rhombohedral tungsten(IV) telluride (space group No. 160)
functional: HSE06
calculated direct band gap: 1.466 eV

Y2ScInN4 (space group Cmmm), -3% uniaxial strain along [010]
functional: optB88-vdW
total energy per atom referenced to zero strain: 9.830 meV/atom
uniaxial stress (tension positive): -7.901 GPa

cubic InGeSb (space group No. 198), at the lattice parameters of AuGeSb
functional: HSE06
remark: without LO-TO splitting
ω<sub>max</sub>(Γ): 235 cm-1

trigonal ordered Sn<sub>0.125</sub>Si<sub>0.375</sub>Ge<sub>0.5</sub> (space group No. 156)
functional: r²SCAN
calculated E<sub>g</sub>: 0.00 eV